Calculated properties

formula, symmetry, case, measured, method, remark, result
NaScS2, P3m1, -, -, mBJ, -, directionally averaged hole effective mass (harmonic mean) 0.697 m0
Rb2Al2BiAsH2, Pm, periodic 1/1 multilayer, -, DFT-r2SCAN, doubtful, directionally averaged hole effective mass (harmonic mean) 0.258 m0
Cs2BiSbTe4, Pm, 2 + 2 superlattice, -, DFT-PBEsol, doubtful, directionally averaged hole effective mass (harmonic mean) 1.221 m0
CaZnBiH, P3m1, -, -, DFT-PBEsol, -, directionally averaged hole effective mass (harmonic mean) 0.095 m0
AgPO2, Pm, -, -, rev-vdW-DF2, -, directionally averaged hole effective mass (harmonic mean) 0.489 m0
MgZnC, P4/mmm, periodic 2/2 multilayer, -, TM, -, directionally averaged hole effective mass (harmonic mean) 0.232 m0; median photon energy hν for optical transitions 4.177 eV
SnPbBiSbO4Cl2, Cm, 2 + 2 superlattice, -, DFT (LDA), doubtful, directionally averaged hole effective mass (harmonic mean) 1.147 m0
MgZnSbN3, Cm, periodic 2/2 multilayer, -, DFT-r2SCAN, -, directionally averaged hole effective mass (harmonic mean) 0.476 m0
LiLa2AuO2S2, P-4m2, -, -, DFT-HSE06, -, directionally averaged hole effective mass (harmonic mean) 0.644 m0
RbAgCdSe2, I-4m2, -, -, DFT-PBEsol, doubtful, directionally averaged hole effective mass (harmonic mean) 1.372 m0
KAlO2, P6_3/mmc, -, -, DFT-PBEsol, -, directionally averaged hole effective mass (harmonic mean) 2.011 m0
Mo3WTe4Se4, Pm, -, -, rev-vdW-DF2, -, directionally averaged hole effective mass (harmonic mean) 1.299 m0
K4Sn2Ge2As2SbP, Pm, periodic 2/2 multilayer, -, DFT-r2SCAN, -, directionally averaged hole effective mass (harmonic mean) 0.422 m0
Na4SiGeO6, Cm, periodic 2/2 multilayer, -, DFT (LDA), -, directionally averaged hole effective mass (harmonic mean) 4.103 m0
Nb2Ru3Ge2, R3m, -, -, DFT-r2SCAN, doubtful: the gap is so narrow that the bands may be inverted, directionally averaged hole effective mass (harmonic mean) 0.463 m0
huanzalaite (MgWO4), -, -, -, r²SCAN+rVV10, doubtful, directionally averaged hole effective mass (harmonic mean) 3.553 m0
LaYAl2O6, P4/mmm, 2 + 2 superlattice, -, DFT (LDA), -, directionally averaged hole effective mass (harmonic mean) 1.500 m0
wurtzite GaAs, P6_3mc, -, GaAs (F-43m): hole mass 0.45 m_e (300 K), HSE03, -, directionally averaged hole effective mass (harmonic mean) 0.150 m0
Sr2Ag2Bi2Se3S3, Pm, periodic 1/1 multilayer, -, DFT-PBEsol, doubtful, directionally averaged hole effective mass (harmonic mean) 1.242 m0
beta-CuCNS, P6_3mc, -, -, DFT-HSE06, -, directionally averaged hole effective mass (harmonic mean) 0.757 m0
NaCaSb, F-43m, -, -, DFT-r2SCAN, -, directionally averaged hole effective mass (harmonic mean) 1.825 m0
BaCaO4, Cmmm, 1 + 1 superlattice, -, DFT-HSE06, doubtful: two programs disagree under PBEsol, directionally averaged hole effective mass (harmonic mean) 2.398 m0
MgHgCd2Se4, P222_1, periodic 2/2 multilayer, -, DFT-PBEsol, -, directionally averaged hole effective mass (harmonic mean) 0.170 m0
Cs2AuCuTeSe, C2/m, 2 + 2 superlattice, -, DFT-r2SCAN, doubtful, directionally averaged hole effective mass (harmonic mean) 0.476 m0